Simulation summary

tetragonal PbSn₄Se₅ (110) surface (I4/mmm), 12.0 Å thick film by SevenNet-l3i5 (machine-learned potential) => surface energy 0.10 J/m²
FeAsS (P21/c), (100) surface, 5.2 Å film by CHGNet 0.3.0 (machine-learned potential) => surface energy 0.77 J/m²
C40 NbSi₂ (0001) surface, 8.8 Å thick film by r2SCAN => surface energy 2.38 J/m²
MnCuCdAl (P4mm), (110) surface, 8.0 Å film by PBEsol => surface energy 1.46 J/m²
hexagonal ordered Hf₀.₅Zr₀.₅ (112̄0) surface (P6̄m2), 6.3 Å thick film by PBEsol => surface energy 1.94 J/m²
L10 PdAu (110) surface, 12.0 Å thick film by PET-MAD-S 1.6 (machine-learned potential) => surface energy 1.36 J/m²
YScO3 (P21/m), (010) surface, 3.7 Å film by WC => surface energy 1.17 J/m²
rhombohedral NiPt (112̄0) surface (R3̄m), 6.7 Å thick film by PBEsol => surface energy 2.38 J/m²
orthorhombic Cs₂LiVS₄ (100) surface (Fddd), 7.3 Å thick film by revPBE (remark: doubtful: it includes the strain energy of another functional's geometry) => surface energy 0.69 J/m²
L10 PtPd (110) surface, 13.6 Å thick film by EAM (force field) => surface energy 2.01 J/m²
orthorhombic ordered Mg₀.₅Zn₀.₅O (100) surface (Cmmm), 3.9 Å thick film by PBE => surface energy 2.70 J/m²
low quartz (SiO₂), (0001) slab, 7.3 Å thick film by Vashishta (force field) => surface energy 0.35 J/m²; vs experimental value: SiO2 (quartz, P3121): mean surface energy 0.78 J/m² (powder)